Computed values

formula & space group & system & theory & remark & principal ¹⁷⁷Hf hyperfine value (smallest in size) [MHz] & principal ¹⁷⁷Hf hyperfine value (middle in size) [MHz] & principal ¹⁷⁷Hf hyperfine value (largest in size) [MHz] \\
\hline
monoclinic HfO2 & P2_1/c & Sc-on-Hf substitution adjacent to a Ta-on-Hf substitution, charge -1, spin 1/2, about C1 symmetry, nucleus: Hf with 7 O at 2.04 to 2.24 Å, 3.42 Å from the atom with the most spin & HSE06 & hardly checked against measurements for such a metal; the isotropic part lacks core polarization & 19.5 & 20.3 & 20.8 \\